First-principles data

Ag₂InZn in R3m by HSE06 (remark: doubtful: it includes the strain energy of another functional's geometry) => formation energy 0.0 eV/atom
BaAuIn3 in I4mm by PBEsol+D3(BJ) (remark: doubtful: it includes the strain energy of another functional's geometry) => formation energy -0.5 eV/atom
Tl2PtIBr5 in I4mm by r2SCAN => formation energy -0.8 eV/atom
CuMg₃Si₂Y₃ in P6̄2m by rSCAN (remark: doubtful: it includes the strain energy of another functional's geometry) => formation energy -0.6 eV/atom
B₄HfV in Pmma, 2:2 superlattice by LDA => formation energy -0.9 eV/atom
Ag2HgSiSe4 in Pmn21 by LDA (remark: doubtful: it includes the strain energy of another functional's geometry) => formation energy -0.2 eV/atom
BIn₄N₂Sb₃ in R3m by r2SCAN => formation energy 0.1 eV/atom
Bi₃S₆Sc in R3̄ by r2SCAN+SOC (remark: doubtful: it includes the strain energy of another functional's geometry) => formation energy -0.7 eV/atom